Simulation summary

Compound, Space group, Case, Method, Remark, Result
polar Pca2₁ phase of HfO2 with 6.25 cat.% Mg and 12.5 cat.% Nb, -, "fully relaxed, single Hf26Nb4Mg2O64 SQS", HSE, not checked against measurements, lattice parameter a 5.240 Å; cell length b 5.004 Å; c-axis lattice parameter 5.044 Å
a-GaZnO (Ga:Zn = 1:1), -, "O atom (bonded to 2 Ga and 2 Zn; 2.57 Å from the defect) at an O vacancy with one H 2.5 Å away (charge -1; as H on metal; the missing O was bonded to 1 Ga and 2 Zn; the metals nearest to the vacant site are Ga at 1.6 Å, Zn at 1.7 Å, Zn at 2.2 Å, Ga at 2.9 Å and Ga at 3.3 Å)", r²SCAN, such values missed their lab check; a learned potential made the glass; metals trap two of the electrons, C_Q(¹⁷O) 2.02 MHz; η (EFG) 0.43
alpha-cristobalite SiO2 (101) surface carrying 4.9 × 10¹⁴ single silanols/cm², -, "band of the bend of OH bonded to Si (mixed with the Si-O stretch of OH bonded to Si; one mode per cell) at the reacting site before the step O-MoCl4* + SiH4 → O-MoHCl3* + SiH3Cl (earlier: MoCl5 binds at O-H and loses Cl as HCl), computational cell 1.6 nm² in area", GGA-PBEsol, such values missed their lab check in r2SCAN+rVV10, harmonic normal-mode frequency 892 1/cm
bare Ru(0001) slab, -, "surface Ru atom (bonded to 9 Ru, and to N, Co and C of the adsorbate; level with the adsorbate-free surface's top heavy atom) beside intact adsorbed Co(CO)3(NO), adsorption density 0.99 nm⁻²", RPBE ΔSCF on r2SCAN+rVV10 geometries, "its lab check passed, but had no case like this; partly dissociated, with a bond stretched by over 18%", Ru 3d5/2 core-level binding energy relative to EF (calibrated against one experimental peak) 279.89 eV; ruthenium 3d5/2 core-electron binding energy shift (ΔCEBE) from the same level in the substrate -0.11 eV
reaction 13/3 Ni2Al3(s) + Ni(dmap)2(g) → 2/3 Al2O3(s) + 29/3 NiAl(s) + 2 AlN(s) + 4 C(s) + 6 CH4(g), -, dmap: 1-dimethylamino-2-propoxide, rev-vdW-DF2, "this method missed its lab check, putting depositions too far uphill", reaction energy (electronic) -15.43 eV; ΔG at 200 °C with each gas at 1 bar -19.27 eV; ΔG at 300 °C with each gas at 1 bar -19.95 eV; ΔG at 400 °C with each gas at 1 bar -20.61 eV
"initially bare amorphous InGaZnO4, then modified (added HF: 1.7 per nm²)", -, "recoil ejection of F from the surface, kick along the outward normal to the F atom, which has 1 F-Ga bond to the surface and lies 0.36 Å below the highest atom, 1.16 nm² cell at 0 K, one trajectory after a recoil of 6.48 eV", r2SCAN molecular dynamics, a learned potential made the glass, "largest force drawing F back toward the surface 3.09 eV/Å; displacement of F along the outward surface normal at the maximum restoring force 0.62 Å; θ_exit (from the surface normal, as the F comes clear) 22 degrees; in-plane Ek of the F recoil as it escapes the surface 0.17 eV; slab KE as F clears the surface 0.20 eV; max. displacement in the slab as the F gets clear 0.65 Å"
a-InGaO (In:Ga = 1:2), -, hydroxyl's O at an O vacancy holding two H (charge +2), LAK on r2SCAN geometries, such values missed their lab check; a learned potential made the glass; some sites aren't minima in HSE06; some sites include a lasting rearrangement of the glass, "unsigned ¹⁷O QCC (C_Q), avg. of 8 sites 6.15 MHz; smallest magnitude of C_Q = e²qQ/h for ¹⁷O among 8 sites 4.60 MHz; largest absolute ¹⁷O quadrupole coupling constant C_Q among 8 sites 7.37 MHz; 1σ spread in the magnitude of C_Q(¹⁷O) across 8 sites 0.95 MHz"
CH3CH(CH3)O* dissociation to CH3C(CH3)O* + H* on the Ti5Si3(0001) surface exposing both Si and Ti, -, -, harmonic transition-state theory on rev-vdW-DF2, "this method missed its lab check on barriers; the program warned about an electronic state; the barrier may be too low, as DFT didn't follow the whole path", "log10(kf/s⁻¹) at 200 °C 2.9; log10(kf/s⁻¹) at 300 °C 4.5; log10(kf/s⁻¹) at 400 °C 5.7; log10 kb (s⁻¹ per site, unit coverages) at 300 °C -0.7"
zinc-blende ZnTe, -, "N_{Te} center, most stable geometry for each charge state", r²SCAN, not checked against measurements, "relaxation volume at charge -1, Fermi level at the top of the valence band -48.6 Å³; relaxation volume ΔV_rel of the -1 charge state, Fermi energy at the conduction band edge -64.8 Å³; strain derivative of the defect formation energy, dE_f/dε, for biaxial tension in the (001) plane, q = -1, EF at the VBM 138 meV/%; strain derivative of the defect formation energy under uniaxial tension along [110], charge state -1, Fermi level at the VBM 69 meV/%"
O vacancy plus 2 H close to the interface between Al2O3 and 4H-polytype SiC(0001), -, 0.8 Å into a-Al2O3 from interface 1 (a-Al2O3 on Si-face (0001) 4H-SiC), HSE, one site in one model; shallow levels aren't counted, favoured charge state with the Fermi energy at the 4H-SiC VBM 2 e; stable defect charge in the n-type limit (EF = E_CBM) of 4H-SiC 0.00 e
monoclinic P21/c HfO2 co-doped with Si (6.25%) and Sn (6.25%) on the cation sublattice, -, "fully relaxed, single Hf28Si2Sn2O64 SQS", DFT-LDA, not checked against measurements, "min(apc, bpc, cpc) 5.026 Å; intermediate pseudocubic lattice constant 5.066 Å; largest pseudocubic lattice parameter 5.263 Å"
Ni(111) with one atom added on the surface, -, "reaction Ni* + CH3COOH(g) → Ni(CH3COO)(g) + 0.5 H2(g) at the added Ni atom (originally bonded to 3 Ni), periodic surface cell, 1.30 nm² in area", r2SCAN+rVV10, not checked against measurements, ΔE_overall per atom removed 2.02 eV
rutile TiO2, P42/mnm, "Al on Ti's site next to Ga on Ti's site, charge -1, spin 1/2, about C1 symmetry, nucleus: Ti with 6 O at 1.88 to 2.01 Å, 4.52 Å from the atom with the most spin", r2SCAN on HSE06 geometries, this charge is never the stable one; in a test radical the isotropic part was over 25% off the all-electron value, "⁴⁷Ti isotropic hyperfine coupling constant -0.23 MHz; axial component of the ⁴⁷Ti hyperfine tensor, (A∥ − a_iso)/2 -0.18 MHz"
beta-silicon nitride, -, "vanadium incorporated on the silicon sublattice, charge -2, spin 3/2, about Cs symmetry, nucleus: Si with 4 N at 1.65 to 1.77 Å, 3.0 Å from the atom with the most spin, mean of 2 alike", DD-PBE0 on HSE06 geometries, -, spin density integrated over the atom's Voronoi cell 0.016 electrons
HfZrO4, P21, "Ca on Hf's site, an ordered alloy", r2SCAN with HSE06 band edges + a polaron self-interaction correction, a charge may not be stable; such peaks were too low in GaN, PL peak position for radiative electron capture by the -1 charge state 3.51 eV
a-InGaO (In:Ga = 1:5), -, "In atom (neighbours O at 2.01, 2.05, 2.12, 2.14 and 2.35 Å; nearest metal Ga at 2.99 Å; 5.05 Å from the defect) at an O vacancy with one H 3.1 Å away (charge 0; as a hydroxyl; the missing O was bonded to 1 In and 2 Ga; the metals nearest to the vacant site are Ga at 1.5 Å, Ga at 1.5 Å, Ga at 3.0 Å, In at 3.0 Å and In at 3.4 Å)", HSE06 on r2SCAN geometries, not checked against measurements; a learned potential made the glass; this method's Ga and In couplings were 30 to 70% too small in two measured radicals; the isotropic part lacks core polarization; this form is never the stable one in HSE06, ¹¹⁵In isotropic hyperfine coupling constant 228 MHz; smallest-magnitude principal value of the ¹¹⁵In hyperfine tensor 227 MHz; ¹¹⁵In A-tensor principal value (middle by absolute value) 229 MHz; largest-magnitude principal value of the ¹¹⁵In hyperfine tensor 229 MHz